Calculated properties

Calculations on an In atom (bonded to 4 O; to 5 O without the defect; 3.07 Å from the defect) at an O vacancy (charge +2; the missing O was bonded to 1 In and 2 Zn; nearest metals Zn at 2.6 Å, Zn at 2.7 Å, In at 3.1 Å, Zn at 3.5 Å and Ga at 3.6 Å) in a-InGaZnO4 cooled at a rate of 270 × 10¹² K/s with LAK on r²SCAN geometries (remark: such values missed their lab check, which had only other elements; a learned potential made the glass; includes a lasting rearrangement of the glass) yield a quadrupole coupling constant C_Q of ¹¹⁵In of -293 MHz.